ScTi2Ga4 in I4/mmm, (101) face, 16.6-Å-thick slab; HSE06 hybrid DFT; vacuum work function 4.5 eV